DFT results

With MS-PBEl, we obtain for neutral Va_Ni (site 1 of 2) in AgNiSO4F (P-1, #2) (32-atom supercell) a M_tot per cell of 4 μ_B and a maximum spin magnetic moment on a single atom of 1.778 μ_B. Calculations on Sn_Ni in InNiO3 (R3c, #161) (on 1 of 8 sublattice sites) with vdW-DF2 (remark: doubtful) yield a M_tot per cell of 8 μ_B. Calculations on C_N (site 1 of 8) in ordered In0.25Ga0.375Al0.375N (R3m, #160) (3.12% C-doped) with HSE06 hybrid DFT (remark: doubtful) yield a M_tot per cell of 1 μ_B. With GGA-PBEsol, we obtain for Ga_Ge in GeSi2O6 (C2/c, #15) (on 1 of 4 sublattice sites) a M_tot per cell of 1 μ_B and a maximum spin magnetic moment on a single atom of 0.137 μ_B. Calculations on Ta_Mg in alpha-Mg2C3 (on 1 of 16 sublattice sites) with r2SCAN meta-GGA yield a M_tot per cell of 0.926 μ_B and a maximum spin magnetic moment on a single atom of 0.232 μ_B. Calculations on P_O (next to 2 Ca and 4 Sr) in ordered Sr0.75Ca0.25O (Cmmm, #65) (on 1 of 16 sublattice sites) with PBE0 yield a M_tot per cell of 1 μ_B and a maximum spin magnetic moment on a single atom of 0.580 μ_B. With GGA-PBEsol, we obtain for a neutral P vacancy (4-fold site) in SrP4 (P21/c) (30-atom cell) (remark: doubtful: the moment doesn't fit the electron count, so bands are partly filled on this k-mesh) a M_tot per cell of 0.555 μ_B and a maximum spin magnetic moment on a single atom of 0.098 μ_B. With r²SCAN+D3(BJ), we obtain for Ge substituting for P (site 4 of 4) in Ga6P4AsSb (P3m1) (1 in 16) (remark: doubtful) a M_tot per cell of 0.001 μ_B and a maximum spin magnetic moment on a single atom of 0.000 μ_B. Calculations on Mn_Si in Cu2HgSiS4 (Pmn21, #31) (on 1 of 4 sublattice sites) with GGA-PBEsol yield a M_tot per cell of 3 μ_B and a maximum spin magnetic moment on a single atom of 2.837 μ_B. With r2SCAN meta-GGA, we obtain for neutral Va_Ti (14-fold site) in Ti3CrRu4 (P4/mmm, #123) (32-atom supercell) (remark: doubtful) a M_tot per cell of 7.183 μ_B. Calculations on neutral Va_Gd in CsGdS2 (P63/mmc, #194) (32-atom supercell) with r2SCAN meta-GGA (remark: doubtful: the run may have ended in a false, metastable or unconverged electronic or spin state) yield a M_tot per cell of 52 μ_B. With r²SCAN+rVV10, we obtain for Fe_Cu in WPt9Cu2 (P4/mmm, #123) (on 1 of 8 sublattice sites) (remark: doubtful) a M_tot per cell of 5.168 μ_B. With r²SCAN+rVV10, we obtain for Ni_Co (3-fold site) in Rb5Co2O4 (P-1, #2) (on 1 of 8 sublattice sites) a M_tot per cell of 19 μ_B and a maximum spin magnetic moment on a single atom of 2.346 μ_B. With r²SCAN-L, we obtain for a neutral Fe vacancy in MgFePO5 (P1) (32-atom cell) a M_tot per cell of 4 μ_B and a maximum spin magnetic moment on a single atom of 3.046 μ_B. Calculations on a neutral Sc vacancy (site 3 of 5) in Sc7AlN8 (P2/m) (32-atom cell) with GGA-PBEsol (remark: doubtful) yield a M_tot per cell of 0.311 μ_B and a maximum spin magnetic moment on a single atom of 0.047 μ_B. With r2SCAN meta-GGA, we obtain for Sn substituting for V (site 1 of 2) in SrNb2V2O11 (Cm) (1 in 4) a M_tot per cell of 1 μ_B and a maximum spin magnetic moment on a single atom of 0.817 μ_B.